Simulation summary

Task: estimate the r2SCAN ΔSCF result for aluminum-site germanium (Ge_Al) in AlN (charge -1, atom: Ge with 3 N at 2.02 Å, part of the defect) (remark: such values missed their lab check).
Answer: Ge 2p XPS chemical shift vs. Ge on the Al site (q = +1) -2.61 eV, initial-state contribution to the Ge 2p core-level shift relative to substitutional Ge on the Al site in charge state +1 -2.41 eV and Ge 2p XPS shift due to final-state effects (referenced to germanium substituting for aluminum in the +1 charge state) -0.20 eV